Simulation summary

Within LDA, a (100)-oriented surface of Ta₂Nb₄CN₅ (space group C2/m, No. 12) (16.9 Å film) (remark: doubtful: it includes the strain energy of another functional's geometry) is found to have a surface energy of 3.0 J/m². TlInSc2O4 (space group Cm) was studied in AM05 (remark: doubtful: it includes the strain energy of another functional's geometry), where its mixing energy relative to TlScO₂ and InScO₂ in the Ima2 structure equals -2.942 meV per atom.